Computed values

According to r²SCAN on r²SCAN+rVV10 geometries, a free-standing (001) film of 4 cation layers cut from polar orthorhombic (Pca21) HfO2 (polar axis c, bare, faces named by its polarization as cut) (remark: not checked against measurements) has an energy of the parent bulk crystal relative to the bulk monoclinic (P21/c) phase of 61.7 meV per cation.
At the r²SCAN + Landauer transport level, O impurity at the hcp Ru (10-12)[1-210] symmetric tilt GB (interstitial, 5.84 solute atoms per nm²) (remark: this method missed its lab check on pure metals' clean boundaries; may not be converged) shows an increase in resistance-area product over the clean boundary of 0.206 fΩ m², an area-normalized resistance of 0.749 fΩ m², an average probability of electron reflection of 56.6 % and a Landauer conductance per unit cross-sectional area of 0.7558 ×10¹⁵ S/m².
At the rev-vdW-DF2 level, B2H6 on p(2×1)-O/Mo(110), 0.5 ML O in threefold hollows (coverage 0.89 per nm², intact) (remark: not checked against measurements; at best metastable, as a reacted form is lower in r2SCAN+rVV10) shows a ΔE_ads (negative means binding) of -0.39 eV.
According to transition-state theory on r²SCAN+rVV10, the reaction PhCOOH → C7H5O2* + H* (by O-H scission, with the H going to the surface's N; PhCOOH = benzoic acid) on TiN(100) (clean surface) (1.16 nm² cell, gas at 10 Pa) (remark: this method missed its lab check on sticking probabilities; a structure isn't fully relaxed; the path was followed in a higher electronic state) has an Arrhenius activation energy of the reaction from the adsorbed state at 250 °C of 0.20 eV, a log10 of the first-order pre-exponential factor for reaction of the adsorbed species in s⁻¹ at 250 °C of 12.9, a log10 of the first-order rate constant for reaction of the adsorbed species, in s⁻¹, at 250 °C of 11.0, a log10 of the back-reaction rate constant in s⁻¹ at 250 °C of 7.6 and a log10 of forward reaction events per site per second at 250 °C, disregarding the reverse reaction of 4.3.
According to r2SCAN meta-GGA, the Ta interstitial in 4H-SiC (in the lowest form on its migration path) (remark: a rival form or path lies close; not checked against measurements) has a relaxation volume ΔV_rel of the 0 charge state of 19.3 Å3.
At the r²SCAN+rVV10//rev-vdW-DF2 level, cyclo[C(CH2CH3)CH2CH2CH2CH] adsorbed on Ni(111) (remark: the same calculation in rev-vdW-DF2 missed its lab check) shows a binding energy to the surface (negative if bound) of -1.32 eV and a ΔE_form (ref. CH4(g) and H2(g)) of 5.33 eV.
At the PBEsol + Boltzmann transport with a constant relaxation time level, Nb6Zn7 (R-3m) (r2SCAN structure) (remark: the same calculation in r2SCAN missed its lab check on Hall coefficients for a constant mean free path) shows an ordinary Hall coefficient R0 at 295 K in a weak field parallel to a (negative for electron-like carriers) of 3.17 ×10⁻¹⁰ m³/C, an ordinary weak-field Hall coefficient at 295 K with the field along the c axis (negative for electron-like carriers) of -27.3 ×10⁻¹⁰ m³/C and an orientationally averaged weak-field ordinary Hall coefficient at 295 K of -7.00 ×10⁻¹⁰ m³/C.
At the harmonic transition-state theory on r²SCAN+rVV10//rev-vdW-DF2 level, the reaction chain-C6* → CCCCC* + C* on Si-terminated MnP-type RhSi(011) (axes b < a < c) (chain-C6: a chain of bare carbon atoms) (remark: the same calculation in rev-vdW-DF2 missed its lab check on barriers) shows a log10 kf(200 °C) in s⁻¹ of -11.0, a log10 kf(300 °C) in s⁻¹ of -6.8, a log10 kf(400 °C) in s⁻¹ of -3.8 and a log10 of the reverse rate constant in s⁻¹ at 300 °C, per site at unit coverages of 1.7.
At the scalar-relativistic r²SCAN level, the potassium–copper neutral-atom pair in isolation (lowest electronic state found, spin-unrestricted) shows a total spin squared ⟨S²⟩ at an interatomic distance of 1.8 Å of 0.00, a total spin squared ⟨S²⟩ at an interatomic distance of 2 Å of 0.00 and a total spin squared ⟨S²⟩ at an interatomic distance of 2.2 Å of 0.00.
According to B3LYP-D4/C-PCM, the fourth transition state in the aqueous cleavage of the Si-N bond of SiF3-NHSiH3 (a cluster model of silicon nitride) by HF with acetic acid (3 further explicit waters, etchant at 1 mol/L, its parts already together, associative path; at this point: Si-N breaks and H transfer) has a d(Si–N) for the bond to the leaving group of 3.205 Å and an absolute value of the imaginary frequency of 53 cm-1.
At the r²SCAN with half a core hole level, an O atom (neighbours Ga at 1.83 Å (which has 4 O), In at 2.14 Å (6 O), In at 2.14 Å (5 O)) in reduced-density amorphous InGaZnO4 (ρ = 4.75 g cm⁻³) (defect-free, quenched sample 2, 1 eV broadening, energy scale calibrated to ZnO's measured peak) (remark: such values missed their lab check; a learned potential made the glass) shows a leading-edge position of the O K-edge XAS at σ_abs = 0.25 Mb of 531.50 eV, an intensity-weighted mean energy of the O K-edge absorption (528–548 eV) of 538.87 eV, an O K-edge XANES peak energy (peak 1 of 3) of 533.6 eV, an E_peak (O K-edge XAS, 2nd of 3 peaks) of 539.3 eV and an E_peak (O K-edge absorption, peak 3 of 3) of 543.0 eV.
According to r2SCAN meta-GGA, hydrogen interstitial (H_i) in amorphous In-Ga oxide with In:Ga = 3:1 (180-atom sample no. 7, Fermi level at the conduction band minimum, against ½H2) (remark: a learned potential made the glass; not checked against measurements; the trap may ionise in a larger cell; includes a lasting rearrangement of the glass) has a formation energy of the charge -1 defect at its most stable site as an OH group with two electrons trapped alongside of 0.51 eV.